Simulation summary

RhCo5Ir3 (Imm2, #44)
functional: MACE-MPA-0 (machine-learned potential)
mean atomic volume: 13 Å³/atom